alpha-gallium germanium telluride
functional: r²SCAN+D4
G: 21 GPa
modulus of elasticity: 52 GPa